{"formula": "AlB3N3P", "sg": "R3m", "xc": "DFT-PBEsol", "electronic density of states near the Fermi level (within about 0.2 eV) [states/eV per atom]": 0.091}
{"formula": "La4Ga2Pb3Ge3", "sg": "C2", "xc": "BEEF-vdW", "remark": "doubtful: it includes the strain energy of another functional's geometry", "heat of formation [eV atom⁻¹]": -0.47}
{"formula": "BaPdSn2", "sg": "R-3m", "xc": "DFT-PBEsol", "remark": "without LO-TO splitting", "highest optical phonon frequency at Γ [cm^-1]": 162}
{"formula": "LaTi2NiPd", "sg": "I4mm", "xc": "vdW-DF-cx", "calculated band gap [eV]": 0.00}
{"formula": "HfAuMg2", "sg": "F-43m", "xc": "SevenNet-l3i5 (machine-learned potential)", "GH [GPa]": 12.15, "modulus of elasticity (Hill average) [GPa]": 34.90, "elastic stiffness constant C11 [GPa]": 92.65, "elastic stiffness constant C12 [GPa]": 89.66, "elastic stiffness constant C44 [GPa]": 33.68, "Voigt-Reuss-Hill Poisson ratio ν_VRH": 0.436}
{"formula": "LaSbAs2O8", "sg": "I-4", "xc": "PBEsol0", "cell volume per atom [Å³/atom]": 12.3}
{"formula": "chalcopyrite CdGeAs2", "case": "ε_[110] = -1.5%, uniaxial", "xc": "MACE-MPA-0+D3(BJ) (machine-learned potential)", "strain energy [meV/atom]": 1.005, "tension-positive uniaxial stress [GPa]": -0.859}
{"formula": "TiCu2Al", "sg": "Fm-3m", "case": "ε_[110] = +3%, uniaxial", "xc": "EAM (force field)", "remark": "without LO-TO splitting", "highest optical phonon frequency at Γ [cm^-1]": 273}